* Fe3Al (space group I4/mmm): r2SCAN net magnetization 1.85 Bohr magnetons per atom; vs experiment: Fe3Al (Fm-3m): saturation moment per atom = 1.3 μB